First-principles data

PBE+D3(BJ) gives monoclinic Si<sub>3</sub>GeC<sub>2</sub>O<sub>4</sub> in C2 (remark: doubtful) an effective mass of electrons of 0.66 mₑ. vdW-DF-C09 predicts that an atomically thin sheet of MoO<sub>3</sub>-II in P2<sub>1</sub>/m (3 layers thick) has an effective mass of electrons of 0.66 mₑ. PBEsol+D3(BJ) predicts that rhombohedral InGaSSe in R3m has an effective mass of electrons of 0.10 mₑ. PBE+D3 gives orthorhombic Li<sub>2</sub>CdGeO<sub>4</sub> in C222<sub>1</sub> an effective mass of electrons of 0.40 mₑ. RPBE gives GeLu2TiO6 in R3 (remark: doubtful) an effective mass of electrons of 2.03 mₑ. PBEsol predicts that orthorhombic SrPb<sub>2</sub>BaHF<sub>7</sub> in Amm2 has an effective mass of electrons of 0.63 mₑ. r2SCAN predicts that rhombohedral TiRuO<sub>3</sub> (titanium ruthenium oxide) in R3c has an effective mass of electrons of 1.44 mₑ. r2SCAN gives pyrochlore Y<sub>2</sub>Zr<sub>2</sub>O<sub>7</sub> an effective mass of electrons of 0.75 mₑ. PBE predicts that triclinic Al<sub>7</sub>P<sub>3</sub>Sb<sub>3</sub>As in P1 (remark: doubtful) has an effective mass of electrons of 0.33 mₑ. r2SCAN gives cubic Na<sub>2</sub>BiNbO<sub>6</sub> (sodium bismuth niobium oxide) in Fm-3m an effective mass of electrons of 0.27 mₑ. PBE+D4 predicts that orthorhombic Al<sub>3</sub>InP<sub>2</sub>As<sub>2</sub> in Fmm2 has an effective mass of electrons of 0.32 mₑ. PBEsol gives LaScTa2O8 in #82 an effective mass of electrons of 3.51 mₑ. LDA predicts that an atomically thin sheet of hexagonal BN in P-6m2 (1 monolayer) (remark: doubtful) has an effective mass of electrons of 0.92 mₑ. PBE+D3(BJ) gives an atomically thin sheet of monoclinic Bi<sub>3</sub>SbSe<sub>3</sub>Te<sub>3</sub> in Pm (1 monolayer) an effective mass of electrons of 0.10 mₑ. PBEsol gives orthorhombic Al<sub>5</sub>P<sub>3</sub>As<sub>2</sub> in Imm2 (remark: doubtful) an effective mass of electrons of 0.33 mₑ. GLLB-SC gives Hf2GeSi3N8 in Pm an effective mass of electrons of 0.52 mₑ. PBE predicts that rhombohedral Cd<sub>2</sub>MgZnSn<sub>4</sub>O<sub>12</sub> in R3 has an effective mass of electrons of 0.19 mₑ. PBEsol predicts that MgZn3SnSiO8 in R3m has an effective mass of electrons of 0.26 mₑ. mBJ gives orthorhombic Sc<sub>2</sub>TaNbO<sub>8</sub> (scandium tantalum niobium oxide) in C222 (remark: doubtful) an effective mass of electrons of 0.67 mₑ. r2SCAN+D3(BJ) gives an atomically thin sheet of monoclinic In<sub>3</sub>GaSe<sub>3</sub>S in Cm (1 monolayer) an effective mass of electrons of 0.23 mₑ. AM05 predicts that monoclinic CuAg<sub>2</sub>TeS<sub>3</sub>Cl in Cm has an effective mass of electrons of 0.42 mₑ. PBEsol gives rhombohedral InAl<sub>3</sub>O<sub>6</sub> (indium aluminum oxide) in R3 an effective mass of electrons of 0.36 mₑ. PBE predicts that rhombohedral NaLiTaNbO<sub>6</sub> in R3 has an effective mass of electrons of 1.20 mₑ. r2SCAN predicts that monoclinic Pb<sub>6</sub>Se<sub>2</sub>STe<sub>3</sub> in Cm (remark: doubtful) has an effective mass of electrons of 0.16 mₑ.